{"formula": "Lu-doped polar orthorhombic ZrO2 (Pca2₁) with Lu on 6.25% of cation sites and charge-compensating vacancies on 1.56% of O sites", "case": "(111) film, 0% biaxial strain, Zr30Lu2O63 SQS cell, single domain, axis 1 = long axis, axis 3 ∥ P (fluorite reference)", "xc": "r2SCAN+rVV10", "remark": "not checked against measurements", "stiffness coefficient C11 [GPa]": 362, "stiffness coefficient C22 [GPa]": 378, "stiffness coefficient C33 [GPa]": 375, "stiffness coefficient C23 [GPa]": 127, "stiffness coefficient C13 [GPa]": 113, "stiffness coefficient C12 [GPa]": 147}